| crystal | space group | system | theory | remark | result |
|---|---|---|---|---|---|
| AgCu3Sb4Sr2 | P-4m2 | - | TM | - | density of states within about 0.4 eV of the Fermi energy 0.319 states/eV per atom |
| Ir2MnTa | P4/mmm | neutral Ta-on-Mn antisite defect, 32-atom supercell | DFT (r2SCAN) | doubtful: it relaxed to a cell whose proportions differ from the given one's by over 8% | density of states within about 0.4 eV of the Fermi energy 0.570 states/eV per atom; near-EF spin polarization -27.62 %; net spin magnetization integrated over the cell 23.05 Bohr magnetons; max. atomic spin moment ms 3.667 Bohr magnetons |